We ran PBEsol+D3 on Ga2TeS (R3m) and found that its electron band mass is 0.20 m_0.
When a neutral Si_C center (next to 1 Si and 3 W) in WSiC2 (P63mc) (supercell of 32 atoms) is calculated with PBEsol, the DOS near E_F (about ±0.4 eV) is 0.398 states/eV per atom.
When Sn substituting for P in Al2NP (P3m1) (under -2% of biaxial strain in the (0001) plane (on the ordered crystal's own axes), 11.1% Sn) is calculated with PBEsol, the unit-cell parameter a is 3.390 Å, the c-axis length is 5.959 Å, the average of the 4 shortest interatomic distances from the doping site is 2.524 Å and the relative change in mean atomic volume is 2.054 %.
When HfTi3 (Imm2) is calculated with PBEsol, the ρ is 7.457 g/cc, the average nearest-neighbor distance is 2.882 Å, the unit-cell parameter a is 2.987 Å, the length of lattice vector b is 9.377 Å, the c-axis length is 5.120 Å and the mean Hf–neighbor distance (12 nearest neighbors) is 2.944 Å.